- hydroxylated monoclinic HfO2(-111), with 2.3 terminal OH and 2.3 bridging OH per nm², reaction O-H* + HfCl4 → O-HfCl3* + HCl at a full inhibitor layer of (dimethylamino)trimethylsilane (bound by SiMe3(NMe2) + H* → SiC3H9* + C2H7N; 3.1 per nm²), less one molecule per cell,, 1.31 nm² cell: HSE06-D3(BJ)//r²SCAN+rVV10 (remark: not checked against measurements; the reference layer relaxed to a lower form) reaction energy between isolated reactants and isolated products -1.78 eV